- HfAl2O5 glass, reaction Hf-O + NH3 → Hf-NH2 + H-O of one molecule with one Hf-O bond, at one 1.95 Å bond picked for a low transition state, with the attacked Hf bonded to 6 O, and the leaving O to 1 Al and 1 Hf at an angle of 161° to the bond, in the product: r²SCAN+rVV10 (remark: a learned potential made the glass; other bonds change too; the attacked bond doesn't fully break) net Bader charge of the hafnium atom under attack 2.63 e, atoms-in-molecules (AIM) net charge of the leaving oxygen -1.37 e, QTAIM charge of the molecule's N atom -1.60 e, transferred-H Bader charge 0.61 e